First-principles data

monoclinic BaTi3(BO3)4 (space group C2) was studied in r²SCAN+U, where its principal component of the electric field gradient at the barium site equals -7.84 ×10²¹ V/m², its (Vxx − Vyy)/Vzz at the Ba site equals 0.90, its Ba NQCC (absolute value) equals 44.7 MHz and its highest NQR transition frequency for Ba equals 25.2 MHz.
tetragonal Y2MgRh4P3 (space group P-4m2) was studied in DFT-r2SCAN, where its average interband dielectric loss factor ε″ over the 800–2500 nm band equals 32.